Calculated properties

At the GGA-PBEsol level, the PdPtTe<sub>4</sub> (010) surface (P2<sub>1</sub>/c, #14) (6.8 Å film) shows an ionisation energy of 4.89 eV.

At the PBE0@PBE level, a sheet of Al<sub>3</sub>In<sub>3</sub>Se<sub>4</sub>Te<sub>2</sub> (remark: doubtful) shows an ionisation energy of 6.19 eV.

According to r²SCAN, the Ta<sub>2</sub>AgLiTe<sub>6</sub> (010) surface (C2/m, #12) (7.3 Å film) has an ionisation energy of 5.04 eV.

At the PBE0@PBE level, a (100) film of ZrO<sub>2</sub> (about 8 Å thick, with S for the outermost O) shows an ionisation energy of 7.54 eV.